Calculated properties

1. Sr2Sb2O7 weberite, biaxially strained by -1.6% in the (001) plane: r²SCAN (remark: without LO-TO splitting) top optical phonon 810 cm-1
2. In2Al3P5 (space group I-4m2), P = 2 GPa: PBE0 (remark: without LO-TO splitting) top optical phonon 468 cm-1
3. TiTa2Mo (space group F-43m): PET-OMat-S (machine-learned potential) (remark: without LO-TO splitting) top optical phonon 213 cm-1
4. Mg5Se2Te3 (space group I-4m2): r²SCAN (remark: without LO-TO splitting) top optical phonon 303 cm-1